Calculated properties

compound; symmetry; case; theory; remark; result
ZnInGaO4; R3m; Sb on Zn's site, ordered model, charge +2, 1 unpaired electron, no free-carrier scattering, 1e20 defects/cm³; PBEsol (partly with r2SCAN force constants) + T-matrix and Boltzmann transport; "the same calculation in r2SCAN missed its lab check on dopants that give free carriers; the defect's scattering is probably a little low; leaves out scattering by the defect's spin or reorientation; the real, disordered material conducts heat much less well"; "κ_lat perpendicular to c at 300 K 17.0 W m⁻¹ K⁻¹; c-axis lattice thermal conductivity κ_L at 300 K 12.2 W m⁻¹ K⁻¹"
Al_Si near the interface of SiO2 with the polar (0001) and (000-1) faces of 4H-SiC; -; 0.6 Å into the 4H-SiC from interface 1, the Si face, (0001), of 4H-SiC against SiO2, at a site bonded to 3 C + 1 O, Fermi level at the VBM of 4H-SiC, against fcc Al and Si; hybrid DFT (HSE06); "one site in one model; a hybrid's energy for a metal is a doubtful reference; not checked against measurements"; "formation energy, charge state 0 1.77 eV; formation energy, charge state -1 2.05 eV"
amorphous indium gallium oxide with an atomic In:Ga ratio of 1:5; -; O atom (bonded to 3 Ga at 1.84 to 2.05 Å), defect-free, quenched sample 3; DFT (r2SCAN); "such values missed their lab check; a learned potential made the glass"; "¹⁷O QCC (C_Q) 4.71 MHz; quadrupolar asymmetry 0.42"
β-Si3N4(0001) with surface densities of 6.0 nm⁻² for NH2 and 6.0 nm⁻² for NH; -; band of the antisymmetric N-H stretch of weakly hydrogen-bonded NH2 bonded to Si (2 modes per cell) at the reacting site after the step N-H* + Mo(NtBu)2(NMe2)2 → N-Mo(NtBu)2(NMe2)* + HNMe2, 1.5 nm² cell; r2SCAN+rVV10; "such values missed their lab check in r2SCAN+rVV10; the product may have lower forms"; "intensity-weighted mean harmonic frequency 3597 cm⁻¹; harmonic frequency of the deuterated isotopologue (D replacing H) 2651 cm⁻¹"
fluorinated w-ZnO(10-10) (11.9 F/nm²); -; ligand transfer F* + BFCl2 → Cl* + BF2Cl, which hands Cl to a top Zn atom (originally bonded to 4 F and 1 O), 1.34 nm² cell; ωB97M-V//r2SCAN+rVV10; "r2SCAN+rVV10 missed its lab check on barriers; a barrierless path may exist; the surface is metastable, as it has a lower form"; "energy barrier from the adsorbed state 0.06 eV; energy of the TS referenced to the separated reactants -1.02 eV; reverse activation barrier relative to the adsorbed products 1.08 eV; overall barrier including desorption (largest rise from any state to a later one) 0.93 eV"
monoclinic ZrO2; P21/c; Hg on Zr's site, charge -1, spin 1/2, about C1 symmetry, nucleus: Hg with 6 O at 2.12 to 2.43 Å, part of the defect, 2.2 Å from the atom with the most spin; r2SCAN on HSE06 geometries; this charge is never the stable one; Voronoi atomic spin population ρ 0.196 electrons
additional O atom in a-TaB2; -; in one cell, at the most stable site, with nearby atoms B 1.48, Ta 2.08, Ta 2.14, Ta 2.19 Å away, without zero-point energy; DFT (r2SCAN); "not checked against measurements; a learned potential made the glass"; E_sol (most stable site, per atom, vs. triplet O2 gas) -2.70 eV
amorphous indium zinc oxide with an atomic In:Zn ratio of 1:1; -; "O atom (bonded to 3 In and 1 Zn; 3.91 Å from the defect) at interstitial H (charge +1; as a hydroxyl; nearest metals Zn at 2.2 Å, In at 2.6 Å, In at 2.7 Å, In at 2.7 Å and In at 2.9 Å)"; DFT (r2SCAN); "such values missed their lab check; a learned potential made the glass"; "¹⁷O QCC (C_Q) -2.30 MHz; quadrupolar asymmetry 0.78"
clean Co(0001); -; "surface Co atom (bonded to 9 Co, and to W of the adsorbate; 0.1 Å below the adsorbate-free surface's top heavy atom) beside intact adsorbed WCl5, coverage 1.19 per nm²"; r2SCAN ΔSCF on r2SCAN+rVV10 geometries; "its lab check passed, but had no case like this; about the mean of a spin-split line"; "Co 2p3/2 relative binding energy (substrate line set to zero) 0.02 eV; initial-state Co 2p3/2 chemical shift referenced to the substrate signal 0.03 eV; final-state (screening) contribution to the Co 2p3/2 binding energy shift from the substrate line -0.01 eV"
the gas-phase reaction CoCp(CO)2 + Si(OH)(OSiH3)3 → Co(OH)(CO)2 + Si(OSiH3)3(cyclo[CHCHCHCHCH]); -; "second reactant: a molecular model of a lone silanol; surface modeled: silica"; ωB97X-D3(BJ); -; "r_Co–O (new bond in product 1) 1.80 Å; Mayer bond order of the first product's new cobalt–oxygen bond 0.87; Hirshfeld atomic charge of cobalt in product 1 0.22 e; length of the newly formed Si–C bond in the second product 1.87 Å; Mayer's bond order for the new silicon-carbon bond in the second-listed product 0.98; Hirshfeld charge of the reaction-site Si atom in the second product 0.56 e"
wurtzite GaN; -; P_N-P_N pair, charge +1, spin 1/2, about Cs symmetry, nucleus: Ga with 3 N at 1.92 to 1.93 Å and 1 P at 2.24 Å, 2.24 Å from the atom with the most spin, mean of 2 alike; hybrid DFT (HSE06); "this charge is never the stable one; the isotropic part lacks core polarization"; "⁶⁹Ga principal hyperfine coupling constant (smallest in magnitude) -24.1 MHz; intermediate-magnitude principal value of the ⁶⁹Ga hyperfine tensor -25.3 MHz; largest-magnitude principal value of the ⁶⁹Ga hyperfine tensor -28.2 MHz"
hydrogen-passivated Si(100)-2×1 surface with a single H on every dimer atom; -; "C atom (in C5H12CuNO; bonded to 3 H and N; one of 2 alike) of the adsorbed product of the step Si-H* + Cu(dmap)2 → Si-Cu(dmap)* + Hdmap (dmap = 1-dimethylamino-2-propoxo), coverage 0.85 per nm²"; PBEsol ΔSCF on r2SCAN+rVV10 geometries; "its lab check passed, but had no case like this; the product may have lower forms"; BE(C 1s) relative to E_vac of the surface prior to adsorption (single-line experimental calibration) 290.58 eV
individual O atom on the (100) surface of Pd; -; -; transition-state theory on r2SCAN+rVV10 with PBEsol's prefactor; "this method missed its lab check on barriers; the slab's magnetism may be an artefact"; "single-path hopping rate in the most favourable direction at 25 °C 1.4e+07 s⁻¹; single-path hopping rate in the most favourable direction at 100 °C 1.6e+08 s⁻¹; single-path hopping rate in the most favourable direction at 250 °C 2.5e+09 s⁻¹; single-path hopping rate in the most favourable direction at 400 °C 1.1e+10 s⁻¹"
Zn2SnO4; P4122; interstitial Ar; DFT (r2SCAN); the guest may have taken a host atom's site; r_min(Ar–Zn), charge state q = +2 2.56 Å
amorphous In-Ga-Zn oxide (In:Ga:Zn = 10:1:1); -; O atom (bonded to 3 In and 1 Zn at 2.01 to 2.34 Å), defect-free, quenched sample 5; HSE06 on r2SCAN geometries; "such values missed their lab check; a learned potential made the glass"; ¹⁷O QCC (C_Q) 2.65 MHz
dissociation step *SiF(CH3)2 → *SiFCH3 + *CH3 on the (111) facet of Pt; -; -; optB88-vdW//rev-vdW-DF2; the same calculation in rev-vdW-DF2 missed its lab check; E_TS − E_IS, with the adsorbed reactant as initial state 0.53 eV
clean amorphous Al2O3 surface after O-to-S exchange at 9.9 sites per nm²; -; 1.11 nm² cell; r2SCAN+rVV10; "a rebuilt layer, which a real surface needn't reach; one patch of a glass that a learned potential made; the slab may be too thin"; N_broken (back bonds, per cell) 7
amorphous indium gallium oxide with an atomic In:Ga ratio of 2:1; -; In atom (bonded to 5 O at 2.04 to 2.31 Å), defect-free, quenched sample 3; DFT (r2SCAN); "such values missed their lab check, which had only other elements; a learned potential made the glass"; "¹¹⁵In nuclear quadrupole coupling constant (C_Q) 179 MHz; quadrupolar asymmetry 0.84"
Cu; Fm-3m; randomly placed W atoms on Cu sites, 5.8 per 100 lattice sites; DFT-PBEsol; -; "ρ 10.1 g/cc; volume change relative to the perfect crystal with the same number of lattice sites (uncertainty at least 0.5 percentage points) 3.2 %"
additional F atom in a-Ti47N33O20; -; mean over cells, without zero-point energy; RPBE on rescaled r2SCAN geometries; "not checked against measurements; a site's energy may be too low, if the glass itself settled; a most stable site has a host atom moved to another place, and a lower one may have been missed; the glass itself settled at a site, which makes this unsure; a cell of the glass isn't fully settled; a learned potential made the glass"; energy of solution per solute atom at the most favorable site with respect to gas-phase F2 -4.35 eV
surface reaction CH2CH(ads) → C2H2(ads) + H(ads) on RhAl(110) (Al/Rh termination, Al precoverage 15.8 nm⁻²); -; 1.01 nm² cell; r2SCAN+rVV10//rev-vdW-DF2; the same calculation in rev-vdW-DF2 missed its lab check on clean surfaces' barriers; TS energy shift, covered minus clean surface, gas-referenced 0.53 eV
bixbyite In2O3; Ia-3; N_O-N_O pair, charge +2, spin 1, about C2 symmetry, nucleus: In with 6 O at 2.12 to 2.23 Å, 4.83 Å from the atom with the most spin, mean of 2 alike; DD-PBE0 on HSE06 geometries; the isotropic part lacks core polarization; "Fermi contact hyperfine parameter a of ¹¹⁵In 5.82 MHz; ¹¹⁵In dipolar hyperfine coupling T (A∥ = A_iso + 2T) 0.53 MHz"
Ga-site-doped GaP (F-43m) with 7.7×10²⁰ Be atoms per cm³ (3.12% of that sublattice); -; periodic array of neutral dopants, at the undoped r2SCAN lattice, no spin-orbit coupling; LAK on r2SCAN geometries; not checked against measurements; "band velocity at the Fermi surface normalized to the undoped band's (corrected for the dopant array's band folding) 0.99; Fermi-surface spectral weight of the unfolded band 99 %; Be character of the band at the Fermi surface 0.8 %; site-projected band weight at the Fermi surface (replaced atom, before doping) 0.8 %"
fluorinated beta-Ga2O3(010), 11.6 F/nm²; -; ligand transfer F* + BCl3 → Cl* + BFCl2, which hands Cl to a top Ga atom (originally bonded to 3 F and 2 O), 1.37 nm² cell; r2SCAN+rVV10; "not checked against measurements; the ligand ends on another atom; the surface is metastable, as it has a lower form"; E(separated products) − E(most strongly bound state found) 0.94 eV
bare (110)-oriented surface of rutile-structured TiO2; -; "surface Ti atom (bonded to 5 O, and to O of the adsorbate; 1.0 Å below the adsorbate-free surface's top heavy atom) beside the adsorbed product of the step H2O → OH* + H* (H2O dissociates at a bond to H), coverage 0.87 per nm²"; r2SCAN on r2SCAN+rVV10 geometries; the product may have lower forms; Ti Bader charge (ground state) 2.33 e
gaseous Al(O2CH); -; name: (formato)aluminium; binary-encounter-Bethe (BEB) theory on G0W0 levels//ωB97X-D3(BJ); not checked against measurements; electron energy at the ionization cross section maximum 76 eV
zinc blende AlN with Sr on 8.33% of the cation sites and Sn on 8.33% of the cation sites; -; stress-free, one quasi-random Al40Sr4Sn4N48 cell; HSE06 on r2SCAN+rVV10 geometries; this method missed its lab check; calculated band gap (counting any defect levels) 2.85 eV
cubic SrTiO3 (Pm-3m) with F on 1.23% of the O sites (6.2×10²⁰ cm⁻³); -; periodic array of neutral dopants, at the undoped r2SCAN lattice, no spin-orbit coupling; LAK on r2SCAN geometries; "not checked against measurements; forms that distort the whole host were lower"; root-mean-square matrix element for electron scattering by dopants, multiplied by the cell volume, at wavevector transfer 0.54 Å⁻¹ and 0.04 eV from the band edge 6 eV Å³
hexagonal La2O3; -; C_O center, net spin 0 μB at charge +4 and 1 μB at charge +3, in a metastable form at charge +3; DFT (r2SCAN); "it has rearranged away from the named sites; one charge is never the lowest (negative U)"; "offset ΔQ of the potential energy curve minima for charge states +4 and +3 3.30 amu^½ Å; maximum displacement of any atom between the q = +4 and q = +3 geometries 0.14 Å"
amorphous 2:1:3 indium-gallium-zinc oxide; -; "O atom (bonded to 4 Zn; 2.61 Å from the defect) at an O vacancy holding one H (charge -1; as H on metal; the missing O was bonded to 1 In and 3 Zn; nearest metals In at 1.6 Å, Zn at 2.0 Å, Zn at 2.0 Å, Zn at 2.2 Å and Zn at 3.1 Å)"; LAK on r2SCAN geometries; "such values missed their lab check; a learned potential made the glass; it may ionize in a larger cell; metals trap two of the electrons, and in HSE06 such forms are almost never as stable as charge +1"; ¹⁷O QCC (C_Q) 1.77 MHz
amorphous 1:3:6 indium-gallium-zinc oxide; -; "O atom (neighbours Ga at 1.88 Å (which has 5 O), Zn at 1.88 Å (4 O), Zn at 1.92 Å (4 O); 3.15 Å from the defect) at interstitial H (charge -1; as H on metal; nearest metals Zn at 1.6 Å, Zn at 1.9 Å, Zn at 2.7 Å, Ga at 2.9 Å and Zn at 3.3 Å)"; r2SCAN ΔSCF; "not checked against measurements; a learned potential made the glass; usually not the lowest form at this charge; includes a lasting rearrangement of the glass; without the cell's charged background, about 0.2 eV higher per unit of positive charge"; O 1s chemical shift in binding energy, referenced to the average of all O sites in the defect-free film -0.40 eV
clean RuAl(110); -; ordered monolayer of the phosphonic acid C8H19O3P (R-PO(OH)2 → RPO3* + H2, R = octyl), 3.99 molecules per nm², 1 per cell; rev-vdW-DF2; r2SCAN+rVV10's magnetism here may be an artefact; "no. of gauche bonds in tails 0 per cell; number of adsorbate–surface bonds averaged over the molecules 4 per molecule; mean bonding distance between oxygen in the molecule and aluminum in the surface 1.91 Å; mean bonding distance between oxygen in the molecule and ruthenium in the surface 2.28 Å"